1. 4H-SiC [P6$_{3}$mc], gold-for-carbon substitution, 4H polytype, hexagonal (h) C site, charge +3, no free-carrier scattering, averaged over directions: PBEsol (partly with r²SCAN force constants) + T-matrix and Boltzmann transport (remark: the same calculation in r2SCAN missed its lab check on dopants that give free carriers; the defect's scattering is probably a little low; from a small supercell, whose images affect the defect strongly) defect concentration for a 10% reduction in lattice thermal conductivity at 300 K 1.5e+18 per cm³, defect concentration for a 50% reduction in lattice thermal conductivity at 300 K 3.3e+19 per cm³